Within RPBE, the (01-12) surface of Fe2Ge3 (R-3c) (slab: large) is found to have a DFT (RPBE) adsorption energy for H* of -0.27 eV, a DFT (RPBE) adsorption energy for N* of 0.92 eV and a ΔE_H* − ΔE_N* (RPBE) of -1.196 eV.
The (123̄2) facet of Sr₃MoO₆ (#148) was studied in DFT (r2SCAN), where its r2SCAN E_ads(CH₄, molecular) equals -0.22 eV.
The (103) surface of Ti2NiAl3 (P4/mmm) (no spin) was studied in DFT (r2SCAN), where its WF equals 4.57 eV.
SrPb₃S₄ (#221) was studied in hybrid DFT (HSE06), where its calculated Eg equals 0.90 eV.
Within a fit to the RPA's screening (on r2SCAN's bands), chalcopyrite magnesium germanium phosphide is found to have an inverse screening length μ of 1.19 Å⁻¹.
Within the study of doping limits (r2SCAN+rVV10, against HSE06's band edges), Pb₂TeS (#166) is found to have an n-type doping limit below the CBM of -0.086 eV and an EF − EV at the p-type doping limit of -0.19 eV.
Within G0W0 from r2SCAN, Ba2MgGe2O7 (P-421m) is found to have a calculated Eg (G0W0) of 6.58 eV.
Within hybrid DFT (HSE06), delafossite LaCuO₂ is found to have a calculated Eg of 3.88 eV.
Within r2SCAN+U, NaFeSnO4 (Pnma) is found to have a ρ of 5.48 g cm⁻³ and a decomposition energy (negative if stable) of 23 meV/atom.
Within DFT (r2SCAN), La₃Ni₂Si₂N₃ (#139) is found to have a K0 of 145 GPa.
Sn3O4 (P21/c) was studied in r2SCAN+rVV10, where its static relative permittivity equals 11.2.
The (112̄0) facet of PbHgO₂ (#166) (atoms: as cut, against: Si) was studied in band alignment in G0W0 (on r2SCAN's bands), where its IP (G0W0) equals 5.47 eV, its depth of the G0W0 quasiparticle conduction band edge below the vacuum level equals 3.25 eV, its G0W0 barrier height Φe for electrons coming from the silicon conduction band equals 1.37 eV, its VBO relative to Si (G0W0, positive for a VBM below that of Si) equals -0.46 eV and its G₀W₀ limiting barrier height for carriers from silicon equals -0.46 eV.
shortite Na₂Ca₂(CO₃)₃ was studied in DFT (r2SCAN), where its magnetic moment per atom equals 0.00 μ_B/atom.
Within HSE06+D3, BaCdPF (#129) is found to have a magnetic moment per atom of 0.00 μ_B/atom.
BaCa₂I₆ (#162) was studied in DFT (r2SCAN), where its K0 equals 18 GPa.
Within r2SCAN+rVV10, CdSbP (#33) is found to have a ρ of 5.12 g cm⁻³, a decomposition energy (negative if stable) of 90 meV/atom and an E_coh of 2.58 eV per atom.